Formula; Symmetry; Case; Functional; Remark; Result
amorphous HfO2 with 6.7 OH per nm²; -; N atom (bonded to H, C and N) of intact adsorbed 1,2,4-triazole, coverage 0.84 per nm²; r2SCAN on r2SCAN+rVV10 geometries; one small patch, and a learned potential made the glass; "Bader charge of N (ground state) -0.90 e; Bader charge of N (with the core hole, counting its charge) -1.05 e; adsorbate's gain of Bader electrons with the core hole (which overstates the charge transfer) 0.16"
sapphire (Al₂O₃); -; nitrogen–carbon complex (N(O)–C(Al)), charge 0, atom: N with 1 C at 1.29 Å and 3 Al at 1.94 to 2.14 Å, part of the defect; r2SCAN meta-GGA; -; Bader charge of N (ground state) -1.75 e
wurtzite OZn; P6₃mc, no. 186; vacancy–nitrogen complex (Vac(O)–N(O)), charge +1, atom: N with 4 Zn at 1.86 to 1.93 Å, part of the defect; r2SCAN meta-GGA; -; Bader charge of N (ground state) -1.46 e
β-N₄Si₃; P6₃/m, no. 176; nitrogen-on-silicon antisite, charge -1, atom: N with 2 N at 1.34 to 1.37 Å, part of the defect; r2SCAN meta-GGA; -; Bader charge of N (ground state) 0.04 e